DFT results

DFT-PBEsol predicts that ordered Mg$_{0.5}$Zn$_{0.5}$O (No. 129) has a computed energy gap of 1.98 eV. Experimentally, Mg0.5Zn0.5O (alloy) has a band gap of 4.5 eV (film, metastable solid solution).
HSE12s+SOC predicts that the (110) surface plane of Au1 Ru1 Ti2 (No. 123) (4.3 Å film) has a computed energy gap of 0.00 eV.